Calculated properties

AgKF$_{2}$ (P$\bar{3}$m1) / r²SCAN (remark: doubtful) / reciprocal of the direction-averaged inverse hole effective mass 6.804 m₀
SnTiSrBaO$_{6}$ (Pmmm), under 7.5 GPa / RPBE / theoretical band gap 2.9 eV
Ni$_{3}$Pt$_{5}$Ge$_{2}$Si$_{6}$ (Pm), uniaxially strained by +2.4% along [100] / GGA-PBEsol / density of states N(E) averaged over approximately E$_{F}$ ± 0.4 eV 0.277 states/eV per atom
ZnCd$_{2}$MgS$_{4}$ (P3m1), uniaxially strained by +2% along [1$\bar{1}$00] / r²SCAN / lattice parameter a 4.080 Å / c-axis lattice parameter 13.15 Å / density 3.933 g cm⁻³ / mean nearest-neighbour (NN) spacing 2.442 Å / shortest Zn–neighbor distance in the first coordination shell 2.332 Å / maximum first-shell Zn–neighbour separation r$_{max}$ 2.456 Å